Calculated properties

| Compound | Space group | System | Theory | Remark | Result | measured |
|---|---|---|---|---|---|---|
| Mg2GeO4 | Fd-3m, cubic | uniaxial strain ε = -1.5% along [001] | HISS | - | theoretical band gap 6.7 eV | Mg2GeO4 (spinel, Fd-3m): optical gap 5.1 eV (film, spectroscopic ellipsometry) |
| Mn2Co3Tl intermetallic | Cmmm, orthorhombic | - | r2SCAN | without LO-TO splitting | highest Γ-point phonon frequency 269 cm^-1 | - |
| Ge7C | Cm | - | PBEsol | - | volume 20 Å3/atom | - |
| RbKAuBi intermetallic | Ama2, orthorhombic | - | SevenNet-0 (machine-learned potential) | without LO-TO splitting | highest Γ-point phonon frequency 158 cm^-1 | - |
| Mo3S5Se | P3m1, trigonal | - | GFN1-xTB (tight binding) | doubtful: it relaxed to a cell whose proportions differ from the given one's by over 8% | K_0 51 GPa | - |
| orthorhombic tridymite (SiO2) | C222_1, orthorhombic | - | HSE06 | - | theoretical band gap 7.4 eV | SiO2 (quartz, P3121): band gap 9.0 eV (approximate) |
| NbRh | P2/m | - | optB88-vdW | - | N(E) within ~0.4 eV of E_F 0.981 states/eV per atom | - |
| HfTiRh6 | P4/mmm | - | HSE06 | - | heat of formation -0.9 eV per atom | - |
| ordered Ta1.25Nb0.75Se | I4mm, tetragonal | - | optB88-vdW | doubtful: it includes the strain energy of another functional's geometry | mixing enthalpy with respect to P4/nmm Ta2Se and P4/nmm Nb2Se -28.41 meV atom⁻¹ | - |
| LaPbSbO6 | P312, trigonal | - | PBEsol | - | Voigt–Reuss–Hill shear modulus 48.68 GPa; Hill-averaged Young's modulus 129.4 GPa; c11 223.4 GPa; c12 123.4 GPa; c13 89.33 GPa | - |
| barium vanadium oxide Ba2V3O9 | P2_1, monoclinic | +2.25% strain along the [001] axis, no transverse cell relaxation | PBEsol+DMFT | - | largest local d moment surviving at long times in the paramagnet 0.990 Bohr magnetons; max. instantaneous d moment 1.576 Bohr magnetons | - |
| Hf3S3Se2Te | P3m1, trigonal | - | r²SCAN+rVV10 | - | N(E) within ~0.2 eV of E_F 0.182 states/eV per atom | - |
| ordered In0.25Al0.25Ga0.5P0.75As0.25 | Pm, monoclinic | - | WC | doubtful: it includes the strain energy of another functional's geometry | mixing enthalpy with respect to Amm2 InGa3P3As and Amm2 InAl3P3As -0.245 meV atom⁻¹ | - |
| Ca3Sn2PbTe6 | C2/m | +1% biaxial strain in the (001) plane | HSE06 | - | theoretical band gap 0.8 eV | - |
| D1a WNi4 | - | uniaxial strain ε = +2.4% along [110] | LDA | - | N(E) within ~0.2 eV of E_F 0.900 states/eV per atom | - |
| silver zinc indium selenide AgZn3InSe5 | P1, triclinic | - | PBEsol | without LO-TO splitting | highest Γ-point phonon frequency 232 cm^-1 | - |
| Pd | Fm-3m | - | BEEF-vdW | - | N(E) within ~0.2 eV of E_F 2.417 states/eV per atom; mean magnitude of the group velocity on the Fermi surface 2.621 10⁵ m/s | - |
| copper zinc bromide Cu2ZnBr4 | P-42m, tetragonal | - | AM05 | without LO-TO splitting | highest Γ-point phonon frequency 214 cm^-1 | - |
| HfPdNiCu intermetallic | Pmmm, orthorhombic | - | PBEsol | without LO-TO splitting | highest Γ-point phonon frequency 231 cm^-1 | - |
| BaPtTeO6 | P312, trigonal | - | DD-r²SCANH | - | theoretical band gap 4.9 eV | - |
| chalcopyrite Ga0.5Al0.5P | - | - | PBEsol on HSE06 bands+SOC | - | hole drift mobility μ_p (⊥ c, T = 300 K) 150.3 cm² V⁻¹ s⁻¹; out-of-plane (c-axis) hole mobility at room temperature 151.2 cm² V⁻¹ s⁻¹; average μ_h in the strain plane at room temperature 150.3 cm² V⁻¹ s⁻¹; hole mobility perpendicular to the strained plane at room temperature 151.2 cm² V⁻¹ s⁻¹ | - |
| Pb2SiO4 | I4/mmm, tetragonal | - | HISS | - | theoretical band gap 2.6 eV | - |
| ordered GaP0.2As0.4Sb0.4 | R3m, rhombohedral | - | PBEsol | without LO-TO splitting | highest Γ-point phonon frequency 339 cm^-1 | - |
| CsCd4As3 | P4/mmm | - | r2SCAN | - | Voigt–Reuss–Hill shear modulus 16.62 GPa; Hill-averaged Young's modulus 42.17 GPa; c11 75.00 GPa; c12 15.29 GPa; c13 15.92 GPa | - |